Relaxed structures from a DFT study of these cases:
- bis(ethylcyclopentadienyl)ruthenium adsorbed on a full inhibitor layer of 1-hexene (bound by BuCHCH2 → C6H11* + ½ H2; 2.7 per nm²) on bare Cu(111)
- the reaction Ru(EtCp)2 → C14H17Ru* + H* (by C-H scission; Ru(EtCp)2 = bis(ethylcyclopentadienyl)ruthenium) at a full inhibitor layer of 1-hexene (bound by BuCHCH2 → C6H11* + ½ H2; 2.7 per nm²) on bare Cu(111)
- bis(ethylcyclopentadienyl)ruthenium adsorbed on a full inhibitor layer of 1-hexene (bound by BuCHCH2 → C6H11* + ½ H2; 2.7 per nm²), less one molecule per cell, on bare Cu(111)
- the reaction Ru(EtCp)2 → C14H17Ru* + H* (by C-H scission; Ru(EtCp)2 = bis(ethylcyclopentadienyl)ruthenium) at a full inhibitor layer of 1-hexene (bound by BuCHCH2 → C6H11* + ½ H2; 2.7 per nm²), less one molecule per cell, on bare Cu(111)
- the reaction Ru(EtCp)2 → Ru(EtCp)* + EtCp* (Ru(EtCp)2 = bis(ethylcyclopentadienyl)ruthenium) at a full inhibitor layer of 1-hexene (bound by BuCHCH2 → C6H11* + ½ H2; 2.7 per nm²), less one molecule per cell, on bare Cu(111)

They can include metastable forms and reference structures, such as a clean host or a free molecule. Learned potentials proposed many of the starting structures, and made any amorphous part.

A slab (C18Cu108H33), relaxed in r2SCAN+rVV10 with the first 54 atoms held:
159
Lattice="13.0813 0 0 -6.5407 11.3288 0 0 0 25" pbc="T T F"
Cu 2.907 0 6
Cu 7.267 0 6
Cu 11.628 0 6
Cu 0.727 1.259 6
Cu 5.087 1.259 6
Cu 9.448 1.259 6
Cu -1.454 2.518 6
Cu 2.907 2.518 6
Cu 7.267 2.518 6
Cu 0.727 3.776 6
Cu 5.087 3.776 6
Cu 9.448 3.776 6
Cu -1.454 5.035 6
Cu 2.907 5.035 6
Cu 7.267 5.035 6
Cu -3.634 6.294 6
Cu 0.727 6.294 6
Cu 5.087 6.294 6
Cu -1.454 7.553 6
Cu 2.907 7.553 6
Cu 7.267 7.553 6
Cu -3.634 8.811 6
Cu 0.727 8.811 6
Cu 5.087 8.811 6
Cu -5.814 10.07 6
Cu -1.453 10.07 6
Cu 2.907 10.07 6
Cu 1.454 0 8.056
Cu 5.814 0 8.056
Cu 10.174 0 8.056
Cu -0.727 1.259 8.056
Cu 3.634 1.259 8.056
Cu 7.994 1.259 8.056
Cu 1.454 2.518 8.056
Cu 5.814 2.518 8.056
Cu 10.174 2.518 8.056
Cu -0.727 3.776 8.056
Cu 3.634 3.776 8.056
Cu 7.994 3.776 8.056
Cu -2.907 5.035 8.056
Cu 1.454 5.035 8.056
Cu 5.814 5.035 8.056
Cu -0.727 6.294 8.056
Cu 3.634 6.294 8.056
Cu 7.994 6.294 8.056
Cu -2.907 7.553 8.056
Cu 1.454 7.553 8.056
Cu 5.814 7.553 8.056
Cu -5.087 8.811 8.056
Cu -0.727 8.811 8.056
Cu 3.634 8.811 8.056
Cu -2.907 10.07 8.056
Cu 1.454 10.07 8.056
Cu 5.814 10.07 8.056
Cu 2.171 1.245 10.086
Cu 6.535 1.244 10.08
Cu 10.908 1.246 10.079
Cu -0.014 2.513 10.078
Cu 4.354 2.506 10.088
Cu 8.722 2.522 10.109
Cu 2.167 3.76 10.086
Cu 6.534 3.769 10.101
Cu 10.864 3.768 10.124
Cu -0.012 5.019 10.085
Cu 4.352 5.018 10.084
Cu -2.184 6.279 10.082
Cu 2.169 6.282 10.081
Cu 6.543 6.26 10.093
Cu 4.363 7.542 10.075
Cu -4.355 7.558 10.107
Cu 0.006 7.558 10.115
Cu -2.202 8.795 10.103
Cu 6.547 8.817 10.118
Cu 0.001 10.032 10.112
Cu 4.337 10.061 10.109
Cu -2.189 11.308 10.077
Cu 2.176 11.3 10.102
Cu 6.55 11.294 10.116
Cu 8.696 5.004 10.166
Cu 2.169 8.82 10.168
Cu -4.378 10.044 10.152
Cu 2.909 0.039 12.099
Cu 11.634 0.011 12.117
Cu 9.469 1.241 12.07
Cu 0.721 1.288 12.098
Cu 5.07 1.25 12.123
Cu -1.436 2.503 12.125
Cu 2.895 2.517 12.136
Cu 7.254 2.467 12.087
Cu 5.042 3.75 12.117
Cu 0.722 3.764 12.136
Cu -1.441 5.021 12.121
Cu 2.891 5.002 12.121
Cu -3.619 6.303 12.098
Cu 0.721 6.252 12.109
Cu 5.057 6.27 12.106
Cu -1.451 7.518 12.109
Cu 2.926 7.489 12.092
Cu 7.261 7.502 12.071
Cu 5.071 8.776 12.093
Cu -1.473 10.073 12.09
Cu 0.699 11.324 12.092
Cu 7.193 5.018 12.244
Cu 9.485 3.752 12.303
Cu -3.597 8.801 12.266
Cu 0.7 8.758 12.288
Cu 2.954 10.083 12.27
Cu 7.222 10.07 12.292
H 7.749 2.579 14.235
C 8.074 3.625 14.288
C 7.035 4.608 14.264
C -3.674 9.207 14.286
C 1.467 9.927 14.343
C -4.74 10.171 14.338
C 2.862 10.209 14.338
H 0.798 10.795 14.314
H -4.434 11.222 14.324
C 9.448 3.855 14.45
C 0.849 8.667 14.426
H 6.041 4.24 14.505
H 2.582 7.384 14.45
H 5.474 8.367 14.466
C 6.972 9.925 14.451
H 9.396 5.997 14.552
H 7.111 7.791 14.641
H -0.217 8.688 14.647
H -2.705 9.597 14.589
H 3.148 11.22 14.612
H 10.055 2.98 14.678
H 7.251 5.574 14.711
H 1.068 6.55 14.708
H -3.877 8.226 14.705
H 3.533 9.445 14.719
H 6.347 10.792 14.658
H -2.099 5.32 14.834
C 6.438 8.607 14.939
C 9.917 5.159 15.039
C 1.607 7.473 14.955
H 4.897 6.891 16.41
C 1.841 7.525 16.474
C 6.244 8.588 16.459
C 9.666 5.219 16.554
H 2.485 6.684 16.749
H -4.048 7.282 16.739
H 2.39 8.439 16.723
H 5.508 9.355 16.725
H 8.657 4.846 16.761
H 6.561 6.47 16.805
H -2.304 7.064 16.831
H 7.181 8.878 16.946
H -0.004 6.544 17.037
C 5.785 7.224 16.955
H 10.356 4.53 17.051
C -3.261 6.624 17.117
H -0.1 8.308 17.064
C 0.549 7.456 17.276
H 5.539 7.243 18.018
H -3.321 6.63 18.207
H 0.748 7.453 18.349

A slab (C32Cu108H51Ru), relaxed in r2SCAN+rVV10 with the first 54 atoms held:
192
Lattice="13.0813 0 0 -6.5407 11.3288 0 0 0 27.5" pbc="T T F"
Cu 2.907 0 6
Cu 7.267 0 6
Cu 11.628 0 6
Cu 0.727 1.259 6
Cu 5.087 1.259 6
Cu 9.448 1.259 6
Cu -1.454 2.518 6
Cu 2.907 2.518 6
Cu 7.267 2.518 6
Cu 0.727 3.776 6
Cu 5.087 3.776 6
Cu 9.448 3.776 6
Cu -1.454 5.035 6
Cu 2.907 5.035 6
Cu 7.267 5.035 6
Cu -3.634 6.294 6
Cu 0.727 6.294 6
Cu 5.087 6.294 6
Cu -1.454 7.553 6
Cu 2.907 7.553 6
Cu 7.267 7.553 6
Cu -3.634 8.811 6
Cu 0.727 8.811 6
Cu 5.087 8.811 6
Cu -5.814 10.07 6
Cu -1.453 10.07 6
Cu 2.907 10.07 6
Cu 1.454 0 8.055
Cu 5.814 0 8.055
Cu 10.174 0 8.055
Cu -0.727 1.259 8.055
Cu 3.634 1.259 8.055
Cu 7.994 1.259 8.055
Cu 1.454 2.518 8.055
Cu 5.814 2.518 8.055
Cu 10.174 2.518 8.055
Cu -0.727 3.776 8.055
Cu 3.634 3.776 8.055
Cu 7.994 3.776 8.055
Cu -2.907 5.035 8.055
Cu 1.454 5.035 8.055
Cu 5.814 5.035 8.055
Cu -0.727 6.294 8.055
Cu 3.634 6.294 8.055
Cu 7.994 6.294 8.055
Cu -2.907 7.553 8.055
Cu 1.454 7.553 8.055
Cu 5.814 7.553 8.055
Cu -5.087 8.811 8.055
Cu -0.727 8.811 8.055
Cu 3.634 8.811 8.055
Cu -2.907 10.07 8.055
Cu 1.454 10.07 8.055
Cu 5.814 10.07 8.055
Cu 10.91 1.24 10.077
Cu 2.181 1.262 10.104
Cu 6.523 1.253 10.092
Cu -0.019 2.512 10.056
Cu 4.333 2.507 10.118
Cu 8.721 2.516 10.091
Cu 2.184 3.743 10.107
Cu 6.527 3.783 10.137
Cu 10.87 3.767 10.119
Cu -0.002 5.01 10.089
Cu 4.358 5.006 10.092
Cu 8.713 4.999 10.146
Cu -2.185 6.285 10.076
Cu 2.166 6.287 10.071
Cu 6.549 6.265 10.086
Cu 4.358 7.543 10.068
Cu -4.359 7.553 10.106
Cu -0.001 7.564 10.11
Cu -2.208 8.796 10.097
Cu 6.54 8.817 10.113
Cu -4.383 10.034 10.143
Cu 0.005 10.039 10.099
Cu 4.334 10.058 10.105
Cu -6.521 11.306 10.124
Cu -2.185 11.328 10.083
Cu 2.18 11.302 10.1
Cu 2.165 8.822 10.168
Cu 7.247 0 12.08
Cu 11.633 0.002 12.108
Cu 9.464 1.224 12.071
Cu 0.709 1.283 12.107
Cu 7.276 2.482 12.079
Cu 11.625 2.499 12.105
Cu 0.71 3.783 12.141
Cu -1.45 5.029 12.103
Cu 2.881 5.051 12.081
Cu -3.607 6.295 12.098
Cu 0.717 6.264 12.1
Cu 5.073 6.276 12.084
Cu -1.455 7.518 12.111
Cu 2.927 7.504 12.094
Cu 7.257 7.528 12.067
Cu 5.068 8.778 12.092
Cu -1.467 10.066 12.058
Cu -3.64 11.318 12.064
Cu 5.08 1.259 12.16
Cu 5.059 3.757 12.169
Cu 7.274 5.073 12.238
Cu 9.486 3.707 12.283
Cu -3.593 8.78 12.277
Cu 0.693 8.765 12.271
Cu 2.953 10.073 12.281
Cu 7.22 10.073 12.291
Cu 2.906 2.508 12.408
H 1.3 2.532 13.075
C 4.234 2.541 13.929
H 7.446 2.95 14.24
H 0.768 10.84 14.248
C 8.198 3.749 14.28
C 7.692 5.082 14.275
C -3.688 9.011 14.327
C 1.396 9.941 14.32
C 9.541 3.345 14.391
C 0.72 8.709 14.404
C 7.015 9.893 14.446
C -4.68 10.049 14.358
C 2.802 10.164 14.353
H -4.3 11.075 14.357
H 4.686 0.386 14.47
H 9.677 2.272 14.511
H 4.23 4.731 14.499
H 2.408 7.378 14.534
H 6.95 7.744 14.549
H 5.378 8.496 14.522
H 6.674 5.212 14.625
H 8.373 5.867 14.596
H -0.35 8.779 14.592
H -2.695 9.321 14.644
H 3.123 11.164 14.632
C 4.756 1.437 14.73
C 4.531 3.718 14.741
H -2.548 5.23 14.746
H 0.856 6.587 14.675
H -3.97 8.041 14.731
H 6.443 10.794 14.66
H -1.503 3.831 14.835
H 3.428 9.375 14.759
H 0.629 1.607 14.907
C 6.392 8.611 14.928
C 1.405 7.49 14.973
C 10.576 4.191 15.094
H 0.958 4.201 15.512
C 1.103 1.984 15.802
C 5.4 1.919 15.913
Ru 3.237 2.456 15.913
C 5.235 3.335 15.924
C 1.275 3.366 16.122
H 7.177 0.861 16.323
H 4.697 7.093 16.498
C 1.52 7.524 16.503
C 6.315 8.538 16.457
C 10.402 4.148 16.621
H 6.308 6.38 16.619
H 5.59 4.009 16.691
C 6.236 1.095 16.841
H 2.132 6.672 16.821
H 2.06 8.43 16.803
H 5.731 9.39 16.822
H 1.701 0.13 16.892
C 1.679 1.209 16.85
H 9.786 2.073 16.856
H 11.535 2.325 16.933
H 9.414 4.549 16.877
H -0.382 6.57 16.901
C 5.694 7.23 16.929
H -0.451 8.332 16.939
H 7.324 8.651 16.871
H 5.75 0.128 17.006
H -1.942 4.819 17.072
C 10.566 2.751 17.209
C 0.166 7.468 17.198
C 1.954 3.436 17.376
C 2.207 2.102 17.835
H 2.228 4.339 17.902
H 7.152 2.678 18.002
H 5.596 7.194 18.016
C 6.56 1.774 18.164
H 10.51 2.773 18.299
H 0.275 7.452 18.284
H 4.05 0.135 18.43
H 5.65 2.059 18.692
H 7.138 1.113 18.81
H -4.016 10.907 19.116
C 3.327 0.309 19.228
C 2.787 1.732 19.163
H 3.571 2.45 19.42
H 2.007 1.858 19.924
H 3.817 0.12 20.183

A slab (C32Cu108H51Ru), relaxed in r2SCAN+rVV10 with the first 54 atoms held:
192
Lattice="13.0813 0 0 -6.5407 11.3288 0 0 0 27.5" pbc="T T F"
Cu 2.907 0 6
Cu 7.267 0 6
Cu 11.628 0 6
Cu 0.727 1.259 6
Cu 5.087 1.259 6
Cu 9.448 1.259 6
Cu -1.454 2.518 6
Cu 2.907 2.518 6
Cu 7.267 2.518 6
Cu 0.727 3.776 6
Cu 5.087 3.776 6
Cu 9.448 3.776 6
Cu -1.454 5.035 6
Cu 2.907 5.035 6
Cu 7.267 5.035 6
Cu -3.634 6.294 6
Cu 0.727 6.294 6
Cu 5.087 6.294 6
Cu -1.454 7.553 6
Cu 2.907 7.553 6
Cu 7.267 7.553 6
Cu -3.634 8.811 6
Cu 0.727 8.811 6
Cu 5.087 8.811 6
Cu -5.814 10.07 6
Cu -1.453 10.07 6
Cu 2.907 10.07 6
Cu 1.454 0 8.055
Cu 5.814 0 8.055
Cu 10.174 0 8.055
Cu -0.727 1.259 8.055
Cu 3.634 1.259 8.055
Cu 7.994 1.259 8.055
Cu 1.454 2.518 8.055
Cu 5.814 2.518 8.055
Cu 10.174 2.518 8.055
Cu -0.727 3.776 8.055
Cu 3.634 3.776 8.055
Cu 7.994 3.776 8.055
Cu -2.907 5.035 8.055
Cu 1.454 5.035 8.055
Cu 5.814 5.035 8.055
Cu -0.727 6.294 8.055
Cu 3.634 6.294 8.055
Cu 7.994 6.294 8.055
Cu -2.907 7.553 8.055
Cu 1.454 7.553 8.055
Cu 5.814 7.553 8.055
Cu -5.087 8.811 8.055
Cu -0.727 8.811 8.055
Cu 3.634 8.811 8.055
Cu -2.907 10.07 8.055
Cu 1.454 10.07 8.055
Cu 5.814 10.07 8.055
Cu 6.521 1.25 10.096
Cu 10.909 1.246 10.068
Cu 2.165 1.269 10.13
Cu -0.009 2.515 10.067
Cu 4.347 2.503 10.093
Cu 8.725 2.525 10.091
Cu 2.19 3.741 10.12
Cu 6.535 3.782 10.123
Cu 10.879 3.753 10.146
Cu -0.005 5.026 10.074
Cu 4.354 5.007 10.089
Cu 8.715 5.003 10.145
Cu -2.181 6.282 10.074
Cu 2.168 6.285 10.075
Cu 6.545 6.264 10.08
Cu 4.355 7.546 10.066
Cu -4.359 7.551 10.098
Cu 0.003 7.563 10.114
Cu -2.211 8.795 10.102
Cu 6.54 8.813 10.113
Cu -4.386 10.033 10.143
Cu 0.003 10.037 10.102
Cu 4.341 10.08 10.126
Cu -2.187 11.326 10.082
Cu 2.174 11.303 10.087
Cu 6.553 11.29 10.108
Cu 2.168 8.825 10.169
Cu 9.446 1.241 12.04
Cu 7.237 0 12.081
Cu 0.721 1.275 12.137
Cu 7.281 2.487 12.074
Cu 0.735 3.789 12.096
Cu 5.074 3.758 12.127
Cu -1.43 5.033 12.106
Cu 2.888 5.045 12.101
Cu -3.601 6.304 12.085
Cu 0.727 6.274 12.113
Cu 5.068 6.272 12.078
Cu -1.449 7.524 12.108
Cu 2.92 7.507 12.099
Cu 7.258 7.501 12.055
Cu 5.06 8.778 12.087
Cu -1.479 10.066 12.06
Cu -3.664 11.317 12.061
Cu 11.634 0.009 12.153
Cu 5.079 1.264 12.168
Cu -1.427 2.512 12.163
Cu 7.27 5.055 12.235
Cu 2.902 2.511 12.328
Cu 9.504 3.726 12.304
Cu -3.607 8.781 12.29
Cu 0.695 8.771 12.286
Cu 7.221 10.025 12.302
Cu 2.948 10.094 12.268
H -0.733 1.271 13.094
C 4.204 2.379 13.864
H 0.803 10.992 14.218
H 7.676 2.861 14.293
C 8.305 3.759 14.313
C 7.623 5.016 14.265
C -3.863 8.943 14.333
C 1.453 10.109 14.298
C 2.849 10.363 14.334
H 4.156 0.188 14.435
H 5.226 8.248 14.427
C 0.799 8.862 14.41
C -4.902 9.94 14.401
H -4.572 10.98 14.442
C 9.688 3.577 14.452
H 4.553 4.533 14.452
H 6.828 7.571 14.516
C 6.804 9.721 14.466
H 9.69 0.053 14.562
H 10.016 2.554 14.618
H 0.674 3.945 14.561
H 6.601 5.011 14.626
H -2.723 5.623 14.597
H 8.192 5.877 14.604
H 2.508 7.567 14.615
H -0.27 8.928 14.61
C 4.385 1.208 14.718
C 4.62 3.485 14.719
H -4.114 7.952 14.706
H -2.89 9.277 14.69
H 6.182 10.59 14.672
H 3.5 9.604 14.757
H -1.476 4.432 14.868
H 0.973 6.769 14.864
C 6.216 8.402 14.884
H 0.368 1.312 15.016
C -2.529 4.651 15.066
C 1.514 7.702 15.065
C 0.976 3.415 15.457
C 0.832 2.013 15.693
Ru 2.96 2.536 15.699
C 4.928 1.571 15.986
C 5.074 2.992 15.981
H 4.595 6.691 16.279
C 6.06 8.287 16.405
C 1.604 3.992 16.598
C -2.744 4.768 16.584
H 6.241 6.136 16.587
C 1.657 7.897 16.584
H 1.854 5.033 16.726
H 6.322 0.206 16.807
H 5.444 3.598 16.795
H 9.285 5.007 16.775
C 5.519 6.923 16.817
H 2.128 8.867 16.775
H 5.389 9.081 16.751
H -2.159 5.619 16.949
H 7.03 8.47 16.881
H -5.055 10.916 16.945
C 1.373 1.709 16.982
H 2.345 7.141 16.978
H -0.371 8.574 16.978
H -1.896 11.075 17.013
C 5.327 0.602 17.053
H 10.119 2.657 17.058
H -0.142 6.832 17.147
H -1.303 3.253 17.162
C 0.326 7.805 17.319
C 10.733 3.512 17.351
C 1.851 2.941 17.534
H 12.239 0.218 17.644
C 1.321 0.387 17.673
H 5.304 6.88 17.887
C -0.026 0.176 18.369
H 2.133 0.325 18.404
H 10.61 3.652 18.427
H 0.455 7.929 18.396
C 5.35 1.189 18.458
H 6.084 1.993 18.539
H 2.313 3.054 18.504
H 4.373 1.599 18.719
H 6.477 10.535 18.868
H -0.206 0.954 19.114
H 5.613 0.427 19.193

A slab (C18Cu108H33), relaxed in r2SCAN+rVV10 with the first 54 atoms held:
159
Lattice="13.0813 0 0 -6.5407 11.3288 0 0 0 25" pbc="T T F"
Cu 2.907 0 6
Cu 7.267 0 6
Cu 11.628 0 6
Cu 0.727 1.259 6
Cu 5.087 1.259 6
Cu 9.448 1.259 6
Cu -1.454 2.518 6
Cu 2.907 2.518 6
Cu 7.267 2.518 6
Cu 0.727 3.776 6
Cu 5.087 3.776 6
Cu 9.448 3.776 6
Cu -1.454 5.035 6
Cu 2.907 5.035 6
Cu 7.267 5.035 6
Cu -3.634 6.294 6
Cu 0.727 6.294 6
Cu 5.087 6.294 6
Cu -1.454 7.553 6
Cu 2.907 7.553 6
Cu 7.267 7.553 6
Cu -3.634 8.811 6
Cu 0.727 8.811 6
Cu 5.087 8.811 6
Cu -5.814 10.07 6
Cu -1.453 10.07 6
Cu 2.907 10.07 6
Cu 1.454 0 8.056
Cu 5.814 0 8.056
Cu 10.174 0 8.056
Cu -0.727 1.259 8.056
Cu 3.634 1.259 8.056
Cu 7.994 1.259 8.056
Cu 1.454 2.518 8.056
Cu 5.814 2.518 8.056
Cu 10.174 2.518 8.056
Cu -0.727 3.776 8.056
Cu 3.634 3.776 8.056
Cu 7.994 3.776 8.056
Cu -2.907 5.035 8.056
Cu 1.454 5.035 8.056
Cu 5.814 5.035 8.056
Cu -0.727 6.294 8.056
Cu 3.634 6.294 8.056
Cu 7.994 6.294 8.056
Cu -2.907 7.553 8.056
Cu 1.454 7.553 8.056
Cu 5.814 7.553 8.056
Cu -5.087 8.811 8.056
Cu -0.727 8.811 8.056
Cu 3.634 8.811 8.056
Cu -2.907 10.07 8.056
Cu 1.454 10.07 8.056
Cu 5.814 10.07 8.056
Cu 2.171 1.245 10.089
Cu 6.534 1.244 10.082
Cu 10.905 1.246 10.081
Cu -0.015 2.513 10.079
Cu 4.352 2.506 10.085
Cu 8.719 2.52 10.112
Cu 2.17 3.762 10.087
Cu 6.536 3.775 10.108
Cu 10.864 3.765 10.122
Cu -0.009 5.019 10.081
Cu 4.353 5.021 10.083
Cu -2.183 6.279 10.078
Cu 2.172 6.283 10.081
Cu 6.543 6.262 10.094
Cu 4.364 7.543 10.077
Cu -4.36 7.556 10.102
Cu 0.006 7.558 10.112
Cu -2.205 8.796 10.104
Cu 6.546 8.82 10.12
Cu 0.002 10.036 10.107
Cu 4.334 10.062 10.112
Cu -2.191 11.313 10.078
Cu 2.174 11.301 10.103
Cu 6.549 11.297 10.113
Cu 8.699 5.003 10.16
Cu 2.167 8.82 10.167
Cu -4.374 10.041 10.16
Cu 2.912 0.038 12.108
Cu 7.239 0.001 12.094
Cu 11.633 0.01 12.117
Cu 9.465 1.237 12.077
Cu 0.723 1.288 12.103
Cu 5.07 1.256 12.128
Cu -1.435 2.499 12.126
Cu 2.896 2.518 12.137
Cu 7.249 2.474 12.093
Cu 0.726 3.765 12.133
Cu 5.045 3.751 12.112
Cu -1.435 5.017 12.111
Cu 2.895 5.006 12.124
Cu -3.612 6.3 12.083
Cu 0.727 6.254 12.105
Cu 5.06 6.269 12.109
Cu -1.449 7.517 12.104
Cu 2.926 7.493 12.096
Cu 7.254 7.51 12.07
Cu 5.069 8.782 12.097
Cu -1.48 10.079 12.078
Cu 9.488 3.739 12.299
Cu 7.214 5.034 12.25
Cu -3.602 8.775 12.274
Cu 0.689 8.763 12.277
Cu 2.945 10.078 12.278
Cu 7.229 10.088 12.285
H 7.727 2.737 14.298
C 8.163 3.743 14.329
C 7.236 4.83 14.299
C -3.709 8.939 14.324
C 1.328 9.899 14.321
C -4.621 10.044 14.348
C 2.73 10.163 14.335
H 0.67 10.776 14.277
H -4.17 11.042 14.335
H -3.241 5.956 14.445
C 0.693 8.65 14.413
C 7.066 9.989 14.437
C 9.556 3.823 14.45
H 2.408 7.349 14.528
H 6.839 7.852 14.49
H 5.332 8.726 14.503
H 6.215 4.587 14.583
H -0.378 8.689 14.598
H -2.699 9.174 14.648
H 3.018 11.168 14.632
H 10.068 2.886 14.656
H 7.58 5.781 14.695
H 0.873 6.531 14.7
H -4.073 7.995 14.721
H 3.374 9.388 14.739
H 6.567 10.932 14.656
H -1.791 5.042 14.784
C 6.356 8.749 14.901
C -2.87 5.073 14.985
C 1.409 7.448 14.978
H 4.525 7.372 16.417
C 6.287 8.63 16.426
C 9.978 5.271 16.491
H 6.038 6.477 16.52
C 1.548 7.502 16.508
H 8.901 5.294 16.684
H -2.713 6.254 16.775
H 2.155 6.648 16.827
H 2.102 8.405 16.786
H 7.305 8.619 16.831
H 5.802 9.526 16.827
C 5.526 7.383 16.855
H -0.35 6.567 16.959
H -0.408 8.332 16.974
H 10.22 3.207 17.125
H -1.371 4.15 17.152
C 0.208 7.468 17.229
C 10.635 4.193 17.341
H 5.416 7.327 17.939
H 0.343 7.467 18.312
H 10.489 4.386 18.405
